{"formula": "silicon vacancy close to the interface between a SiO2 overlayer and 4H-SiC(1-100)", "case": "4H-SiC side of interface 1, depth 5.5 Å, site with 4 C neighbors", "xc": "HSE06", "remark": "one site in one model; this method missed its lab check", "thermodynamic charge-state transition energy (-1/-2) measured from the valence band top of 4H-SiC [eV]": 2.51, "EC − ε(-1/-2) of 4H-SiC [eV]": 0.63, "(-1/-2) charge transition level above the VBM of amorphous SiO2 [eV]": 4.67, "thermodynamic transition level (-1/-2), energy below the conduction band minimum of amorphous SiO2 [eV]": 2.81, "thermodynamic charge-state transition energy (-2/-3) measured from the valence band top of 4H-SiC [eV]": 2.92, "EC − ε(-2/-3) of 4H-SiC [eV]": 0.21}